Simulation summary

Formula; Symmetry; Functional; Result
KGaCl3; P21/c; r2SCAN+rVV10; "Ga–Cl nearest-neighbor distance 2.22 angstrom; K–Cl nearest-neighbor distance 3.13 angstrom"
K2AgAs; Cmcm; r2SCAN+rVV10; "Ag–As nearest-neighbor distance 2.54 angstrom; K–As nearest-neighbor distance 3.38 angstrom"
WCoNi4; C2/m; r²SCAN; "Ni–Ni nearest-neighbor distance 2.48 angstrom; Co–Ni nearest-neighbor distance 2.49 angstrom; W–Ni nearest-neighbor distance 2.51 angstrom"
Ba2Sr3Zn2; Cmmm; r²SCAN; "Sr–Zn nearest-neighbor distance 3.37 angstrom; Ba–Zn nearest-neighbor distance 3.49 angstrom; Sr–Sr nearest-neighbor distance 4.02 angstrom"
K3As; P63/mmc; r2SCAN+rVV10; K–As nearest-neighbor distance 3.32 angstrom
ErCoSi2; Cmcm; r²SCAN; "Co–Si nearest-neighbor distance 2.19 angstrom; Er–Si nearest-neighbor distance 2.99 angstrom"
Pt4Cu5; I4/mmm; r²SCAN; "Pt–Cu nearest-neighbor distance 2.55 angstrom; Cu–Cu nearest-neighbor distance 2.58 angstrom"
Mn4NiIrAl2; P-4m2; r²SCAN; "Mn–Mn nearest-neighbor distance 2.54 angstrom; Mn–Ni nearest-neighbor distance 2.54 angstrom; Mn–Al nearest-neighbor distance 2.57 angstrom; Ir–Al nearest-neighbor distance 2.61 angstrom"